Crystal	Space group	Case	Functional	(S²σ/τ)_max at T = 300 K [×10¹⁰ W/(m K² s)]	(S²σ/τ)_max at T = 600 K [×10¹⁰ W/(m K² s)]	(S²σ/τ)_max at T = 900 K [×10¹⁰ W/(m K² s)]
Ba3Hf2O5S2	I4/mmm, no. 139	electrons as charge carriers	HSE06 + spin-orbit coupling	8.5	21	45
AlNbO4	C2/m	electrons	HSE06 + spin-orbit coupling	8.0	18	25